Relaxed structures from a DFT study of interstitial C near the interface of nitrided SiO2 on 4H-SiC(11-20)

They can include metastable forms and reference structures, such as a clean host or a free molecule. Learned potentials proposed many of the starting structures, and made any amorphous part.

A periodic cell (C137H8N24O120Si214, charge -2), relaxed in HSE06:
503
Lattice="10.6618 10.0772 0 -10.6618 10.0772 0 0.2082 1.0451 27.3764" pbc="T T T"
Si 0.923 2.861 0.613
Si -8.046 10.231 0.61
Si 2.611 10.23 0.62
C -7.955 12.192 0.566
C 2.698 12.19 0.578
Si -0.735 5.37 0.659
Si -4.487 7.803 0.72
Si 6.183 7.799 0.734
C -4.38 9.679 0.71
C 6.282 9.67 0.717
Si -2.667 10.467 0.742
Si 7.99 10.462 0.741
Si 0.924 12.939 0.661
Si -0.732 15.448 0.7
N 0.856 4.627 0.755
Si 4.584 5.268 0.798
Si 0.91 7.835 0.761
N -9.672 9.582 0.85
Si -4.412 12.915 0.804
Si 6.237 12.91 0.794
Si 4.562 15.342 0.789
Si 0.918 17.899 0.781
N -4.483 4.584 0.891
N -6.059 7.018 0.907
N 4.617 7.019 0.916
N -0.674 7.121 0.881
N 0.981 9.598 0.855
N -2.828 12.213 0.924
N 7.82 12.206 0.907
N -4.457 14.666 0.912
N 0.849 14.701 0.862
N -0.668 17.195 0.91
C 0.017 2.102 2.1
C -1.758 4.65 2.088
Si 1.788 5.255 2.126
C -3.478 7.155 2.143
C -7.06 9.642 2.128
C 3.6 9.639 2.135
C 0.02 12.19 2.148
C -1.746 14.729 2.135
Si 0.057 0.219 2.167
Si -1.774 2.761 2.168
C 3.564 4.628 2.216
Si -3.525 5.265 2.189
C 1.857 7.137 2.179
C 7.194 7.152 2.164
Si -7.036 7.735 2.211
Si 3.626 7.73 2.216
Si -1.698 7.779 2.177
C -1.717 9.687 2.156
C 8.945 9.678 2.158
Si -5.304 10.329 2.211
Si 0.059 10.3 2.19
Si 5.354 10.321 2.216
Si -7.101 12.81 2.212
Si -1.769 12.838 2.193
Si 3.558 12.802 2.217
C 3.55 14.698 2.22
Si -3.516 15.344 2.22
Si 1.793 15.327 2.212
C 1.858 17.205 2.217
Si -1.697 17.856 2.195
C -5.335 12.21 2.256
C 5.32 12.202 2.25
C 0.905 4.619 3.602
Si 0.891 2.737 3.691
C -4.427 4.647 3.734
Si -0.87 5.264 3.699
C -0.852 7.173 3.729
Si -4.388 7.787 3.725
Si 0.942 7.778 3.74
Si 6.278 7.779 3.744
C -9.733 9.65 3.724
C -4.391 9.681 3.727
C 0.922 9.673 3.741
C 6.269 9.672 3.735
Si -7.959 10.281 3.714
Si -2.604 10.317 3.739
Si 2.701 10.272 3.728
Si 8.049 10.309 3.736
C -7.989 12.179 3.729
C 2.678 12.176 3.738
C 8.037 12.207 3.736
Si 0.901 12.804 3.742
Si -0.856 15.34 3.738
Si 4.466 5.259 3.779
C -6.169 7.161 3.759
C 4.505 7.158 3.771
C -2.616 12.219 3.758
Si -4.409 12.831 3.777
Si 6.251 12.831 3.761
C -4.399 14.723 3.772
C 0.918 14.702 3.757
Si 4.464 15.336 3.755
C -0.844 17.239 3.755
Si 0.946 17.845 3.752
C 0.009 2.049 5.206
C -1.815 4.643 5.206
Si 1.781 5.219 5.166
C 1.839 7.124 5.206
Si -1.736 2.765 5.267
C 3.58 4.622 5.306
Si -3.537 5.278 5.252
C -3.521 7.172 5.25
C 7.16 7.158 5.284
Si -7.051 7.784 5.289
Si -1.74 7.803 5.265
Si 3.582 7.771 5.296
C -7.057 9.671 5.263
C -1.73 9.691 5.267
C 3.602 9.666 5.272
C 8.925 9.655 5.272
Si -5.276 10.306 5.277
Si 0.073 10.262 5.327
Si 5.377 10.3 5.282
Si 10.699 10.273 5.254
C -5.295 12.199 5.298
C 0.041 12.184 5.287
C 5.374 12.199 5.291
Si -7.085 12.819 5.288
Si -1.728 12.817 5.299
Si 3.591 12.81 5.285
C -1.738 14.712 5.282
C 3.592 14.704 5.29
Si -3.519 15.343 5.306
Si 1.817 15.333 5.29
C 1.833 17.231 5.286
Si -1.73 17.854 5.29
C 0.713 4.397 6.367
Si 0.902 2.668 6.739
C -4.391 4.649 6.815
Si -0.849 5.269 6.769
C -6.162 7.164 6.823
C -0.919 7.175 6.767
Si -4.38 7.787 6.804
Si 6.266 7.79 6.82
C 0.955 9.616 6.846
C -9.72 9.674 6.817
C -4.387 9.677 6.812
C 6.28 9.682 6.816
Si -7.939 10.306 6.816
Si -2.604 10.306 6.817
Si 2.691 10.278 6.827
Si 8.056 10.314 6.812
C -7.947 12.192 6.835
C -2.621 12.205 6.836
C 2.717 12.195 6.827
C 8.055 12.207 6.819
Si -4.4 12.833 6.831
Si 0.939 12.809 6.822
Si 6.281 12.84 6.815
C -4.408 14.722 6.842
C 0.938 14.708 6.827
Si -0.834 15.343 6.819
Si 4.497 15.345 6.82
C -0.828 17.238 6.821
Si 0.947 17.864 6.818
Si 4.452 5.282 6.857
C 4.487 7.178 6.851
Si 0.982 7.366 6.903
C 1.063 5.495 7.276
C -1.7 4.633 8.347
Si -3.471 5.275 8.342
C -3.488 7.168 8.342
Si -1.699 7.786 8.321
Si -5.269 10.314 8.346
Si 5.408 10.341 8.349
C 1.844 17.242 8.348
C 0.071 2.128 8.361
Si -1.703 2.762 8.35
C 3.683 4.638 8.449
C 7.177 7.171 8.352
Si -7.042 7.79 8.358
Si 3.676 7.861 8.421
C -7.047 9.677 8.359
C -1.712 9.68 8.357
C 3.65 9.733 8.372
C 8.952 9.682 8.354
Si 0.082 10.28 8.351
C -5.279 12.206 8.365
C 0.055 12.197 8.366
C 5.4 12.228 8.353
Si -7.057 12.839 8.38
Si -1.717 12.822 8.368
Si 3.613 12.828 8.358
C -1.719 14.715 8.361
C 3.611 14.72 8.359
Si 1.835 15.345 8.353
Si -3.495 15.352 8.365
Si -1.711 17.87 8.351
Si 0.066 20.393 8.369
C 1.971 7.321 8.57
Si 2.003 5.435 8.686
Si 0.96 2.761 9.909
C -4.369 4.654 9.888
Si -0.77 5.287 9.859
Si 4.566 5.284 9.944
C -6.14 7.174 9.898
C -0.784 7.184 9.875
C 4.571 7.184 9.947
Si -4.36 7.795 9.869
Si 6.322 7.807 9.899
C -9.702 9.678 9.92
C -4.372 9.685 9.877
C 6.302 9.696 9.882
Si -7.927 10.313 9.903
Si -2.589 10.312 9.889
Si 2.736 10.326 9.911
Si 8.075 10.325 9.893
C -7.933 12.204 9.927
C -2.607 12.207 9.915
C 2.724 12.22 9.915
C 8.064 12.214 9.903
Si -4.38 12.836 9.892
Si 0.939 12.823 9.897
Si 6.29 12.846 9.88
C -4.34 14.723 9.928
C 0.948 14.717 9.894
Si -0.827 15.348 9.893
Si 4.517 15.355 9.883
C -0.81 17.245 9.884
Si 0.967 17.868 9.881
C 0.989 4.628 10.037
Si 0.987 7.858 9.967
C 0.951 9.731 9.961
C 0.06 2.127 11.445
Si -1.718 2.757 11.445
C -1.705 4.65 11.43
Si -3.479 5.288 11.416
C -3.462 7.184 11.402
C 7.213 7.186 11.428
Si -7.015 7.798 11.435
Si -1.67 7.797 11.405
C -1.707 9.693 11.441
C 8.961 9.692 11.436
Si -5.248 10.324 11.403
Si 5.416 10.328 11.406
C -5.265 12.226 11.427
C 5.398 12.229 11.413
Si 3.608 12.845 11.444
C 3.636 14.736 11.425
Si 1.85 15.344 11.415
Si -3.477 15.367 11.449
C 1.867 17.25 11.404
Si -1.672 17.879 11.42
C 3.653 4.664 11.476
Si 1.858 5.27 11.521
C 1.873 7.182 11.486
Si 3.654 7.802 11.467
C -7.035 9.694 11.45
C 3.63 9.702 11.461
Si 0.063 10.33 11.485
C 0.05 12.221 11.45
Si -7.052 12.849 11.461
Si -1.73 12.827 11.459
C -1.713 14.72 11.451
Si 0.073 20.389 11.469
Si -0.799 5.286 12.95
C -4.352 9.694 12.944
C 6.316 9.698 12.95
Si -0.791 15.365 12.948
C -0.744 17.25 12.949
Si 0.904 2.724 13.013
C 0.948 4.624 13.045
Si 4.505 5.295 13.022
C -6.086 7.174 13.002
C -0.752 7.175 12.954
C 4.58 7.178 13.041
Si -4.321 7.798 12.951
Si 1.018 7.797 13.008
Si 6.344 7.802 12.975
Si -7.939 10.34 12.991
Si -2.575 10.3 12.997
Si 2.721 10.342 12.999
Si 8.092 10.304 12.995
C -7.981 12.224 13.044
C -2.629 12.207 13.039
C 2.68 12.227 13.031
C 8.037 12.208 13.027
Si 0.905 12.805 13.003
Si -4.395 12.852 12.975
Si 6.269 12.852 12.959
C -4.37 14.743 13.031
C 0.954 14.707 12.97
C 6.286 14.741 12.999
Si 4.502 15.369 12.975
Si 1.02 17.868 12.956
C 0.964 9.689 13.093
C 0.97 19.755 13.073
N 5.241 12.225 14.24
N 2.04 17.187 14.22
N -0.077 2.001 14.321
N 3.51 4.632 14.339
N -3.323 7.142 14.256
N 2.032 7.117 14.288
N -1.64 9.584 14.341
N 9.029 9.58 14.336
N -0.073 12.091 14.322
N -5.425 12.223 14.251
N 3.514 14.709 14.296
N -3.307 17.221 14.271
Si -3.405 5.386 14.442
Si -1.713 7.82 14.414
Si -5.301 10.461 14.353
Si 5.362 10.464 14.356
Si 3.662 12.958 14.445
Si 1.907 15.455 14.388
Si -1.698 17.897 14.417
Si -1.658 2.769 14.518
C -1.653 4.673 14.54
Si 1.896 5.38 14.453
Si -7.051 7.826 14.457
Si 3.609 7.832 14.49
C -6.994 9.689 14.467
C 3.667 9.698 14.479
Si -1.653 12.85 14.523
Si -7.005 12.956 14.465
C -1.637 14.753 14.54
Si -3.391 15.467 14.462
Si -0.056 10.34 14.558
Si -0.05 20.409 14.55
H -7.504 10.043 15.371
H 3.162 10.062 15.382
O -4.315 10.126 15.58
O 6.34 10.121 15.588
O -1.02 7.119 15.737
O 0.947 15.247 15.713
O -0.99 17.196 15.732
O -4.192 4.953 15.792
O 0.925 5.18 15.773
H -2.229 12.365 15.796
H 8.425 12.354 15.787
O -4.166 15.038 15.819
Si -0.68 5.513 15.907
O -6.48 7.334 15.9
O 4.203 7.348 15.927
Si -0.651 15.59 15.895
O -7.493 12.604 16.002
O 3.167 12.612 15.98
O 0.434 9.921 16.09
O 0.446 19.987 16.081
O 4.176 4.689 17.131
O 4.163 14.77 17.116
Si -4.273 10.025 17.156
Si 6.397 10.026 17.164
Si -4.907 15.14 17.227
Si 5.744 15.141 17.206
O -1.137 5.079 17.402
Si -6.026 7.604 17.418
Si 4.65 7.608 17.448
Si -7.308 13.408 17.41
Si 3.348 13.407 17.392
O -1.084 15.158 17.397
O -5.528 9.126 17.621
O -2.901 9.346 17.598
O 7.775 9.349 17.596
O 5.152 9.128 17.655
Si 0.526 9.979 17.715
Si 0.536 20.062 17.707
O -4.827 6.574 17.759
O 5.843 6.57 17.789
O -4.25 11.494 17.776
O 6.425 11.5 17.773
O 0.42 1.455 18.124
O 1.924 3.586 18.089
O 0.41 11.523 18.147
O 1.917 13.652 18.071
O -4.241 14.083 18.244
O 6.412 14.09 18.229
O -8.715 9.428 18.27
O 1.937 9.415 18.27
O 3.438 7.344 18.483
O -6.429 12.595 18.511
O 4.233 12.592 18.487
O 3.43 17.421 18.461
O -0.596 9.167 18.571
O -0.585 19.257 18.572
Si -4.823 12.654 18.708
Si 5.837 12.659 18.696
Si 0.956 2.678 19.01
Si -0.794 5.032 18.973
Si -2.145 9.291 19.013
Si 8.526 9.3 19.013
Si 0.961 12.751 19.012
Si -0.767 15.116 18.974
O 0.426 6.048 19.316
Si -7.917 8.51 19.339
Si 2.732 8.506 19.348
O 0.453 16.127 19.326
O -0.339 3.548 19.418
O -0.325 13.631 19.428
O -2.773 8.026 19.791
O -2.76 18.114 19.799
O -2.046 5.494 19.899
O -2.026 15.586 19.888
O -2.408 10.588 19.956
O 8.253 10.599 19.951
O -6.724 9.322 20.059
O 3.909 9.333 20.075
O -4.351 12.421 20.218
O 6.305 12.429 20.208
O -8.863 12.261 20.292
O 1.821 12.267 20.286
O 1.778 7.896 20.507
O 1.796 17.985 20.507
Si 0.646 6.781 20.744
Si -2.238 6.864 20.76
Si -2.221 16.948 20.762
Si 0.667 16.869 20.751
Si -3.463 11.296 20.965
Si 7.19 11.301 20.957
O -0.774 7.399 21.23
O -0.756 17.485 21.23
O 6.12 10.175 21.443
Si -6.113 9.792 21.472
Si 4.541 9.794 21.48
O -4.533 10.172 21.457
O -6.933 11.125 21.833
Si -8.323 11.924 21.76
Si 2.337 11.928 21.762
O 1.012 5.702 21.898
O 3.723 11.123 21.861
O 1.029 15.798 21.913
O -3.221 6.625 22.007
O -3.194 16.701 22.016
O -2.612 12.058 22.114
O 8.033 12.054 22.116
O -6.372 8.598 22.525
O 4.309 8.592 22.53
O -9.494 11.058 22.478
O 1.15 11.075 22.468
O -8.011 13.248 22.639
O 2.642 13.254 22.64
O -0.998 4.112 22.663
O -0.983 14.203 22.664
O -3.66 14.309 22.937
O 6.982 14.305 22.925
Si -2.362 3.284 23.044
Si -2.342 13.364 23.043
Si 0.163 5.154 23.17
Si 0.175 15.246 23.179
Si -3.847 5.806 23.271
Si -3.823 15.887 23.284
O -5.382 6.318 23.526
O 5.302 6.319 23.536
Si -5.751 7.889 23.833
Si 4.928 7.89 23.842
O -0.502 6.368 23.969
O -0.488 16.454 23.987
O -4.303 8.537 24.059
O 6.38 8.529 24.07
Si -9.66 10.855 24.074
Si 1 10.857 24.065
Si 2.312 3.398 24.206
O 1.197 4.548 24.239
Si 2.305 13.477 24.208
O 1.206 14.64 24.251
O -0.547 10.724 24.435
O 10.111 10.752 24.429
O -8.792 9.591 24.534
O 1.906 9.613 24.501
O -2.995 5.995 24.638
O -2.095 12.86 24.564
O 8.538 12.864 24.57
O -2.974 16.074 24.656
O -9.023 12.143 24.814
O 1.61 12.153 24.813
O -1.81 8.263 25.027
O -3.123 10.524 24.995
O 7.541 10.519 25.008
Si -1.592 6.667 25.104
O -6.699 8.22 25.11
O 3.978 8.231 25.116
O -7.07 13.824 25.103
O 3.586 13.808 25.106
Si -1.573 16.745 25.13
O -1.79 18.342 25.057
Si -3.261 8.938 25.197
Si 7.415 8.934 25.215
Si -1.791 11.407 25.196
Si 8.864 11.415 25.2
Si -7.846 9.167 25.775
Si 2.823 9.183 25.763
O -1.172 6.124 26.557
O -3.783 8.409 26.617
O 6.896 8.4 26.635
O -7.294 10.477 26.614
O 3.366 10.488 26.617
Si -6.628 14.06 26.641
Si 4.018 14.053 26.644
O -1.141 16.201 26.586
H 0.415 3.559 26.749
O 1.838 8.383 26.757
O -1.53 11.39 26.777
O 9.136 11.385 26.78
O -5.077 13.54 26.845
O 5.566 13.53 26.84
H 0.395 13.677 26.798
O 1.86 18.432 26.792
O 4.115 5.609 26.855
O 4.085 15.679 26.854
H -4.711 11.076 27.199
H 5.947 11.059 27.205
